First-principles data

According to ωB97M-V/SMD//B3LYP-D4, Si–O bond cleavage in Si(OH)3-OZr(OH)3 (zirconium silicate cluster model) by HF in aqueous solution (3 further explicit waters, etchant at 1 mol/L, associative path) (remark: this method missed its lab check; the metal has fewer neighbors than in many solids, so may react far more easily than its film; the metal may hold too few waters; forms with a further bridge, which can be much lower, were left out) has a gas-phase electronic part of the Gibbs energy barrier at 25 °C of 26.7 kJ/mol, a continuum solvation part of the Gibbs energy barrier at 25 °C of 30.6 kJ/mol, a zero-point part of the Gibbs energy barrier at 25 °C of 2.2 kJ/mol, a thermal enthalpy part of the Gibbs energy barrier at 25 °C of -4.0 kJ/mol and an entropic (-TΔS) part of the Gibbs energy barrier at 25 °C of 9.3 kJ/mol. According to r²SCAN on r²SCAN+rVV10 geometries, intact adsorbed RuO4 on amorphous InGaZnO4 with 6.9 OH per nm² (coverage 0.86 per nm²) (remark: one small patch, and a learned potential made the glass; the surface is metastable, as it has a lower form) has a shift of the vacuum level by the adsorbate (relative to the adsorbate-free surface) of 0.02 eV.